Computed values

When the polar Pca2₁ phase of ZrO₂ with 12.5 cat.% Ce (-2% biaxial strain relative to the polar phase's (001) plane, lowest-energy orientation for this phase, one Zr₂₈Ce₄O₆₄ SQS cell) is calculated with r2SCAN+rVV10, the ECN of Ce is 6.7, the mean bond length of cerium atoms is 2.269 Å, the ECN of Zr is 6.7, the mean bond length of zirconium atoms is 2.147 Å, the ECN of O is 3.4 and the mean bond length of oxygen atoms is 2.157 Å.